{"formula": "C15 Pd₂Sr", "xc": "PBEsol", "ΔH_f [eV per atom]": -0.62}
{"formula": "LiIn₃", "sg": "Pm3̄m, #221", "xc": "TM", "ΔH_f [eV per atom]": -0.15}
{"formula": "SnMg₇", "sg": "Fm3̄m, #225", "xc": "r2SCAN", "ΔH_f [eV per atom]": -0.03}
{"formula": "YN", "sg": "P6₃/mmc, #194", "xc": "RPA@r2SCAN", "ΔH_f [eV per atom]": -1.79, "experimental value": "YN (cubic, Fm-3m): formation enthalpy -299.2 kJ/mol, or -1.551 eV/atom (298 K)"}
{"formula": "Cd₂HgMgTe₄", "sg": "Cm, #8", "xc": "PET-OMat-S (machine-learned potential)", "ΔH_f [eV per atom]": -0.49}
{"formula": "ZnMgTe₂", "sg": "Pmn2₁, #31", "xc": "LDA", "remark": "doubtful: it includes the strain energy of another functional's geometry", "ΔH_f [eV per atom]": -0.59}
{"formula": "Al₄In₃SbAs₆", "sg": "Cm, #8", "xc": "N12", "ΔH_f [eV per atom]": -0.20}
{"formula": "MgScAu2Si2", "sg": "P-6m2", "xc": "PET-OMAD-S (machine-learned potential)", "ΔH_f [eV per atom]": -0.64}